{"compound": "amorphous InGaZnO4", "system": "O atom (bonded to 1 Ga and 2 Zn; 3.97 Å from the defect) at an O vacancy (charge +2; the missing O was bonded to 1 Ga and 3 Zn; nearest metals Zn at 2.1 Å, Zn at 2.1 Å, Ga at 2.1 Å, Zn at 2.3 Å and Ga at 3.1 Å)", "method": "HSE06 on r²SCAN geometries", "remark": "such values missed their lab check; a learned potential made the glass", "electric quadrupole coupling constant C_Q of the O-17 nucleus [MHz]": 4.03}